{"formula": "(101) face of alpha-cristobalite SiO2 carrying 4.9 hydroxyls per square nanometre as single silanols", "case": "O atom (in C4H12NOSi; bonded to H and Si; accepting an H bond from O, donating an H bond to O) of the adsorbed product of the step O-SiH2(NEt2)* + N2O → O-SiH(NEt2)(OH)* + N2 (earlier: SiH2(NEt2)2 binds at O-H and loses NEt2 as HNEt2), coverage 0.61 per nm²", "xc": "r²SCAN on r²SCAN+rVV10 geometries", "remark": "the product may have lower forms", "Q_Bader of O (ground state) [e]": -1.49, "Bader charge on O in the core-hole state, including the charge of the hole [e]": -0.87, "increase in the adsorbate's Bader electron population with the core hole (an overestimate of the charge transfer)": 0.13}